Calculated properties

According to r2SCAN meta-GGA, an O vacancy with added F near the interface of amorphous Al2O3 on amorphous SiO2 (2.6 Å into the amorphous Al2O3 from interface 1) (remark: one site in one model; shallow levels aren't counted; includes a wider rearrangement of the stack) has a lowest-formation-energy charge state with the Fermi level at the valence band edge of amorphous Al₂O₃ of 1 e and a most stable charge state when EF lies at the CBM of a-Al₂O₃ of -1 e.